GGA-PBE predicts that La2Co3 in Cmce (+1% uniaxial strain along [100]) has a longest Co–neighbour distance in the first coordination sphere of 2.452 Å and a strain averaged over the two transverse directions of -0.473 %.

GGA-PBEsol predicts that RuCoSi2 in P21 (-2% biaxial strain in the (001) plane) has a longest Co–neighbour distance in the first coordination sphere of 2.855 Å and an out-of-plane strain normal to (001) of 2.057 %.

GGA-PBEsol predicts that orthorhombic Co<sub>2</sub>Ge in Pnma (-1% isotropic strain within the (010) plane) has a longest Co–neighbour distance in the first coordination sphere of 2.729 Å and an out-of-plane strain normal to (010) of 0.967 %.

GGA-PBEsol gives orthorhombic Sc<sub>3</sub>CoB<sub>2</sub>C<sub>2</sub> in Imm2 (+0.5% isotropic strain within the (010) plane) a longest Co–neighbour distance in the first coordination sphere of 2.071 Å and an out-of-plane strain normal to (010) of -0.498 %.

GGA-PBE gives IrCo5 in Amm2 a longest Co–neighbour distance in the first coordination sphere of 2.633 Å.

GGA-PBEsol predicts that orthorhombic Ti<sub>3</sub>NbCo<sub>12</sub> in Cmmm has a longest Co–neighbour distance in the first coordination sphere of 2.524 Å.

GGA-PBEsol gives monoclinic IrCoSi<sub>2</sub> in P2<sub>1</sub> (+2.4% isotropic strain within the (001) plane) a longest Co–neighbour distance in the first coordination sphere of 2.944 Å and an out-of-plane strain normal to (001) of -2.635 %.

r²SCAN predicts that monoclinic PdPt<sub>2</sub>Co<sub>3</sub>O<sub>6</sub> in C2/m (at a pressure of 16 GPa) has a longest Co–neighbour distance in the first coordination sphere of 1.867 Å and a ΔV/V<sub>0</sub> of -5.547 %.

GGA-PBEsol predicts that orthorhombic CoNbO<sub>4</sub> in Cmmm (at a pressure of 15 GPa) has a longest Co–neighbour distance in the first coordination sphere of 1.868 Å and a ΔV/V<sub>0</sub> of -5.162 %.

GGA-PBE predicts that Fe2Co2Pd3Ni in P2/m (+1.6% biaxial strain in the (001) plane) has a longest Co–neighbour distance in the first coordination sphere of 2.714 Å and an out-of-plane strain normal to (001) of -0.978 %.

GGA-PBE gives orthorhombic CoNi<sub>2</sub>B<sub>3</sub> in Amm2 (+2% isotropic strain within the (001) plane) a longest Co–neighbour distance in the first coordination sphere of 2.202 Å and an out-of-plane strain normal to (001) of -1.449 %.

GGA-PBEsol gives orthorhombic Fe<sub>3</sub>Co<sub>5</sub> in Pmm2 (remark: doubtful) a longest Co–neighbour distance in the first coordination sphere of 2.453 Å.

GGA-PBEsol predicts that RuCo2NiSi8 in P2/m (+1% biaxial strain in the (001) plane) has a longest Co–neighbour distance in the first coordination sphere of 2.348 Å and an out-of-plane strain normal to (001) of -0.930 %.

GGA-PBEsol predicts that Li2CoCl4 in Cmmm (+1% uniaxial strain along [010]) has a longest Co–neighbour distance in the first coordination sphere of 2.420 Å and a strain averaged over the two transverse directions of -1.381 %.

GGA-PBE predicts that orthorhombic MnCoNi<sub>2</sub> in Pmmm (ε_[010] = -0.75%, uniaxial) has a longest Co–neighbour distance in the first coordination sphere of 2.565 Å and a strain averaged over the two transverse directions of 0.309 %.

r²SCAN predicts that monoclinic CoAu<sub>2</sub>CuSn<sub>4</sub> in P2/m (ε_[001] = +1.5%, uniaxial) has a longest Co–neighbour distance in the first coordination sphere of 2.642 Å and a strain averaged over the two transverse directions of -0.457 %.

r²SCAN predicts that monoclinic CoPt<sub>3</sub>Si<sub>4</sub> in Pm (+1% isotropic strain within the (001) plane) has a longest Co–neighbour distance in the first coordination sphere of 2.882 Å and an out-of-plane strain normal to (001) of -0.845 %.

GGA-PBEsol predicts that orthorhombic CoZnSiO<sub>4</sub> in Imma has a longest Co–neighbour distance in the first coordination sphere of 2.007 Å.

GGA-PBE predicts that orthorhombic VCoSi in Pnma (-0.5% isotropic strain within the (001) plane) has a longest Co–neighbour distance in the first coordination sphere of 2.275 Å and an out-of-plane strain normal to (001) of 0.381 %.

GGA-PBEsol predicts that orthorhombic CoNi<sub>3</sub>B<sub>2</sub> in Fmm2 (ε_[001] = -1%, uniaxial) has a longest Co–neighbour distance in the first coordination sphere of 2.678 Å and a strain averaged over the two transverse directions of 0.304 %.

GGA-PBE gives orthorhombic RuIrCo in Imm2 (ε_[001] = -0.8%, uniaxial) a longest Co–neighbour distance in the first coordination sphere of 2.677 Å and a strain averaged over the two transverse directions of 0.193 %.

GGA-PBE gives monoclinic FeCoW<sub>2</sub>O<sub>8</sub> in P2 (+1% isotropic strain within the (001) plane) a longest Co–neighbour distance in the first coordination sphere of 2.164 Å and an out-of-plane strain normal to (001) of -0.745 %.

GGA-PBEsol predicts that orthorhombic Fe<sub>2</sub>Co in Fmmm (+0.75% isotropic strain within the (010) plane) has a longest Co–neighbour distance in the first coordination sphere of 2.431 Å and an out-of-plane strain normal to (010) of -0.562 %.

GGA-PBE predicts that orthorhombic TaRuIrCo in Pmmm (ε_[010] = +3.6%, uniaxial) has a longest Co–neighbour distance in the first coordination sphere of 2.761 Å and a strain averaged over the two transverse directions of -1.058 %.